Simulation summary

gaseous MoCl4(PMe3), name: tetrachloro(trimethylphosphine)molybdenum
functional: ωB97X-D3(BJ)
θ$_{max}$(Cl–Mo–P): 180 °

gaseous MoCl2(PMe3)2⁻, doublet, anion of: dichlorobis(trimethylphosphine)molybdenum
functional: ωB97X-D3(BJ)
remark: a ground state's spin is unsure
θ$_{max}$(Cl–Mo–P): 122 °
angle subtended at Mo by two P atoms: 88 °